Calculated properties

When SiH2(NEt2)2 adsorbed on β-Si3N4(0001) with 6.0 F and 6.0 NH per nm² (intact molecule, surface coverage 0.67 nm^-2) is calculated with r²SCAN+rVV10, the net charge of the adsorbed species by Bader partitioning is 0.06 e and the vacuum level shift upon adsorption is -0.31 eV.
When the gas-phase DEA pathway of Sc(SH)3 with Sc(SH)2⁻ as the ionic fragment and SH as the neutral fragment is calculated with CCSD(T)//ωB97X-D3(BJ) (remark: not checked against measurements), the thermodynamic threshold (T = 0 K) is 2.47 eV.
When a Cl atom (in Cl3Hf; bonded to Hf; accepting an H bond from O; one of 3 alike) of the adsorbed product of the step O-H* + HfCl4 → O-HfCl3* + HCl on GaN(0001) with three OH and one H2O per four outermost Ga atoms, one on each (surface concentration Γ = 0.95 nm⁻²) is calculated with r²SCAN on r²SCAN+rVV10 geometries (remark: the slab has an unscreened polarization field; the surface is metastable, as it has a lower form; the product may have lower forms), the Bader charge on Cl in the ground state is -0.65 e, the net Bader charge of the core-ionized chlorine atom, core-hole charge included is 0.07 e, the Bader electrons gained by the adsorbate upon core-hole creation (overestimates the charge transfer) is 0.18 and the initial-state Cl 2p3/2 CLS range over like atoms (max − min) is 0.14 eV.
We ran PBE0-D3(BJ)/SMD//B3LYP-D4 on the scission by HF(aq) with CH3COOH(aq) of the Si–N bond in the Si(OH)3-N(SiH3)2 cluster model of SiN_x (explicit solvation by 3 extra waters, 1 molar etchant in preassociated form, associative channel, distinct from the lowest channel identified) (remark: this method missed its lab check; ωB97M-V's Si-N barriers are far below those from measured etch rates) and found that its Gibbs free energy barrier at 25 °C (largest rise from the reactants or any preceding minimum) is 67.8 kJ mol⁻¹.